First-principles data

## orthorhombic Na2LiGaAs2 (space group Cmce), (110) surface, slab thickness = 13.9 Å
HSE06@PBE results
E_vac − E_VBM: 4.47 eV

## Hg2SeTe (space group R3m), (11-20) surface, 6.7 Å film
PBEsol results
E_vac − E_VBM: 5.07 eV

## Ga2AlAs3 (space group P3m1), (11-20) surface, 10.0 Å film
WC results
E_vac − E_VBM: 5.00 eV

## Li3Bi, (0001) surface slab, approximately 8 Å thick, with Na on the outermost Li sites
PBE results
E_vac − E_VBM: 1.94 eV

## TiSiN2O (space group Cc), (010) surface, 8.7 Å film
HSE06 results
E_vac − E_VBM: 5.95 eV

## 2H-SiC (space group P63mc), (10-10) surface, 8.0 Å film, hydrogen-capped
HSE06@PBE results
E_vac − E_VBM: 5.60 eV

## trigonal SrGaSiH (space group P3m1), (11-20) surface, slab thickness = 6.3 Å
r²SCAN results
E_vac − E_VBM: 3.96 eV

## ZrNBr, P substituting for N in a sheet, 1 in 8
PBE results
remark: doubtful
E_vac − E_VBM: 5.97 eV

## monoclinic SnGeBi4Te8 (space group Cm), ultrathin sheet, 1 ML
PBE+D3 results
remark: doubtful
E_vac − E_VBM: 5.06 eV

## monoclinic HfPtS4 (space group P2/m), ultrathin sheet, 1 ML
HSE06 results
remark: doubtful: the cell's symmetry or starting geometry may have kept it from a lower structure
E_vac − E_VBM: 6.51 eV

## BiSb3Se2Te4 (space group Cm), sheet, 2 layers
PBE0@PBE results
remark: doubtful
E_vac − E_VBM: 5.14 eV

## tetragonal GeS2 (space group I-42d), (110) surface, slab thickness = 5.9 Å
PBEsol+D3(BJ) results
E_vac − E_VBM: 6.29 eV

## orthorhombic ordered Sn0.5Si0.5O2 (space group C2221), (110) surface, slab thickness = 15.4 Å
HSE06 results
E_vac − E_VBM: 9.55 eV

## B1 BaS, (110) surface, slab thickness = 13.7 Å
PBE results
E_vac − E_VBM: 3.85 eV
experiment: BaS (cubic, Fm-3m): ionisation energy = 4.9 eV (298 K, photoelectric threshold)

## ferroelectric LiTaO3 (space group R3c), (11-20) surface, slab thickness = 5.1 Å
WC results
E_vac − E_VBM: 6.21 eV

## orthorhombic SnPtSe4 (space group Imma), (110) surface, slab thickness = 10.9 Å
PBE results
E_vac − E_VBM: 5.51 eV